First-principles data

crystal & symmetry & functional & remark & formation energy from the elements [eV/atom] \\
\hline
PbPd$_{7}$ & #225 & HSE06 hybrid DFT & - & -0.27 \\
ScPd5Sb & P4/mmm & PET-MAD-S 1.6 (machine-learned potential) & - & -0.69 \\
Al$_{5}$N$_{3}$PAs & #160 & HSE06 hybrid DFT & doubtful: it includes the strain energy of another functional's geometry & -0.79 \\
TiZrC & #160 & SevenNet-l3i5 (machine-learned potential) & - & -0.67 \\
Sc$_{2}$YAs$_{3}$ & #139 & PET-OMAD-S (machine-learned potential) & - & -1.45 \\
Pb$_{3}$Sc$_{2}$Ge & #6 & r²SCAN+SOC & doubtful: it includes the strain energy of another functional's geometry & -0.33 \\
MoPbSe$_{3}$Te & #6 & MACE-MPA-0 (machine-learned potential) & doubtful: it includes the strain energy of another functional's geometry & -0.18 \\
Pd$_{2}$Nb & #71 & MS-PBEl & - & -0.49 \\
Sc$_{2}$Ge$_{2}$O$_{7}$ & #227 & MACE-MPA-0 (machine-learned potential) & - & -2.68 \\
Cu$_{3}$AgSe$_{2}$ & #12 & r2SCAN meta-GGA & - & -0.09 \\
Sr2IrCd2 & C2/m & HSE06 hybrid DFT & - & -0.25 \\
PbPdPt2O6 & Cmmm & r2SCAN meta-GGA & - & -0.77 \\
Cu$_{2}$BeGeSe$_{4}$ & #82 & DFT (PBEsol) & - & -0.37 \\
ReNb$_{2}$ZrS$_{8}$ & #156 & DFT-LDA & doubtful: it includes the strain energy of another functional's geometry & -1.25 \\
PdCsO$_{6}$I & #149 & SevenNet-l3i5 (machine-learned potential) & - & -0.62 \\
HfNb2Si2C5 & R3m & optPBE-vdW & - & -0.02 \\